Computed values

Compound  System  Method  Remark  Result
Si(100)-(2×1), with one Cl on each dimer atom, then modified (Cl replaced by F: 0.8 per nm²)  recoil ejection of F from the surface, kick along the outward normal to the F atom, which has 1 F-Si bond to the surface and lies 0.44 Å below the highest atom, 1.18 nm² cell at 0 K  RPBE on r2SCAN geometries  the same calculation in r2SCAN missed its lab check on differences between elements' cohesive energies  frozen-geometry removal energy E_rem of neutral F 5.53 eV
β-Si3N4(0001) with 6.0 OH and 6.0 NH per nm²  recoil ejection of H from the surface, kick along the outward normal to the H atom, which has 1 H-O bond to the surface and lies 0.07 Å below the highest atom, 1.50 nm² cell at 0 K  r2SCAN meta-GGA  not checked against measurements  frozen-geometry removal energy E_rem of neutral H 5.15 eV
initially clean W(110) surface with Cl at a coverage of 4.7 × 10¹⁴ cm⁻²  recoil ejection of WCl from the surface, kick along the outward normal to the group WCl as a whole with ligands that it shared with its neighbours, which has 10 W-W, 1 W-Cl and 2 Cl-W bonds to the surface and whose W lies 1.83 Å below the highest atom, 0.85 nm² cell at 0 K  r2SCAN meta-GGA  this method missed its lab check on differences between elements' cohesive energies  single-point removal energy of neutral WCl with no geometry optimization 10.35 eV
rearranged form of bare monoclinic HfO2(001)  recoil ejection of O from the surface, kick 25° from the outward normal at a random open azimuth to the O atom, which has 2 O-Hf bonds to the surface and is outermost, 1.06 nm² cell at 0 K  r2SCAN meta-GGA  not checked against measurements  frozen-geometry removal energy E_rem of neutral O 9.71 eV
initially clean Cu(111) surface with F at a coverage of 1.5 × 10¹⁴ cm⁻²  recoil ejection of F from the surface, F recoil perpendicular to and away from the surface, outermost site, 3 F–Cu surface bonds, cell area 0.66 nm², 0 K  r2SCAN+rVV10 on r2SCAN geometries  the same calculation in r2SCAN missed its lab check on differences between elements' cohesive energies  frozen-geometry removal energy E_rem of neutral F 4.24 eV
SiO₂(101) (α-cristobalite) with a surface F density of 4.9 nm⁻²  recoil ejection of F from the surface, primary knock-on atom F in the topmost position, 1 F–Si bond to the slab, directed along the normal toward vacuum, 1.63 nm² cell, 0 K  PBEsol on r2SCAN geometries  not checked against measurements  frozen-geometry removal energy E_rem of neutral F 7.38 eV
hydrogen-terminated Si₀.₅Ge₀.₅ (100)-(2×1) with singly capped dimer atoms, modified by adding 3.3 × 10¹⁴ cm⁻² of HF  recoil ejection of GeH2 from the surface, GeH₂ with 2 Ge-Si bonds to the surface given a translational kick straight out along the normal, its Ge starting 3.16 Å under the highest atom, in a 1.22 nm² cell at 0 K  HSE06 on r2SCAN geometries  not checked against measurements  single-point removal energy of neutral GeH₂ with no geometry optimization 4.55 eV
pristine AlN(101̄0)  recoil ejection of Al from the surface, Al bonded to 3 N atoms of the slab and 0.21 Å lower than the highest atom, initial velocity along the outward normal, 0.93 nm² supercell, T = 0 K  r2SCAN+rVV10 on r2SCAN geometries  not checked against measurements  frozen-geometry removal energy E_rem of neutral Al 11.90 eV